Computed values

Q: What does r2SCAN-D4//ωB97X-D3(BJ) give for the gas-phase dissociative ionization e⁻ + SnMe(NH2) → Sn(NH2)⁺ + CH3 + 2 e⁻ (remark: not checked against measurements)?
A: The thermochemical threshold energy at 0 K is 8.97 eV.

Task: estimate the optB88-vdW//r2SCAN+rVV10 result for the reaction MoCl5 → MoCl4* + Cl* on bare Rh(111) (0.99 nm² cell) (remark: r2SCAN+rVV10 missed its lab check on barriers; its electronic state is in doubt; r2SCAN+rVV10's magnetism here may be an artefact).
Answer: activation barrier (from the adsorbed state) 0.15 eV and transition-state energy (relative to the separated reactants) -4.08 eV

Q: What does r2SCAN+rVV10 give for Ta(NMe2)5 adsorbed on TiN(111), with a full layer of O in the places of the next N, and H on one O in three (molecular adsorption, coverage 0.62 nm⁻²) (remark: an idealized termination; at best metastable, as a reacted form is lower in r2SCAN+rVV10)?
A: The deformation energy of the surface is 0.07 eV, the deformation energy of the adsorbate is 0.37 eV, the interaction energy of the deformed adsorbate and surface is -1.43 eV and the nonlocal dispersion term of the adsorption energy is -0.82 eV.

Task: estimate the r2SCAN on rescaled PBEsol geometries result for a free-standing 2.96 nm thick (100) film of CoAl (Pm-3m) (21 atomic layers, both faces Al-terminated) (remark: a lower magnetic state may have been missed).
Answer: largest atomic magnetic moment 0.74 μB, lowest atomic magnetic moment (negative if opposed to the largest) -0.01 μB and net sum of the atomic magnetic moments (per 21-atom cell) 2.53 μB

Q: What does CCSD(T)//PBE0-D3(BJ) give for the gas-phase reaction PH3 + HF → PH2F + H2?
A: The reaction enthalpy at 298 K is 15.7 kJ/mol.

Task: estimate the PBE0-D3(BJ)//ωB97X-D3(BJ) result for gaseous Pd(allyl)F (name: (allyl)fluoropalladium) (remark: not checked against measurements).
Answer: vertical ionization energy 9.06 eV, adiabatic ionization energy 8.76 eV, vertical electron affinity 0.76 eV, adiabatic electron affinity 1.24 eV and anion vertical detachment energy 1.63 eV

Q: What does r2SCAN+rVV10//rev-vdW-DF2 give for NH2 adsorbed on Al-terminated γ-TiAl(110) (slab cell with a surface area of 1.37 nm²) (remark: not checked against measurements; the slab's lower magnetic state isn't used)?
A: The mean formation energy per adsorbate (0.7 per nm², against NH3(g) and H2(g)) is -1.05 eV, the mean formation energy per adsorbate (2.9 per nm², against NH3(g) and H2(g)) is -0.94 eV, the mean formation energy per adsorbate (4.4 per nm², against NH3(g) and H2(g)) is -0.89 eV and the mean formation energy per adsorbate (10.2 per nm², against NH3(g) and H2(g)) is -0.74 eV.

Q: What does PBEsol ΔSCF on r2SCAN+rVV10 geometries give for a Mo atom (in Cl3MoO; bonded to O and 3 Cl, and to 2 O of the surface) of reacted MoOCl4 (split into Cl3MoO (on Mo and O) and Cl (on Mo)) on Mo(110), with half a layer of O in threefold hollows (2×1) (coverage 0.89 per nm²) (remark: not checked against measurements; other products may be lower; less sure for a transition metal in a compound)?
A: The core-level Mo 3d5/2 binding-energy shift (relative to Mo bonded to O and 4 Cl in gaseous MoOCl4, after adding the adsorbate-free surface's work function) is -5.04 eV.